According to r2SCAN meta-GGA, monoclinic Y3HfN4 (C2/m, monoclinic) has a shear elastic modulus of 145.8 GPa and an elastic modulus of 350 GPa.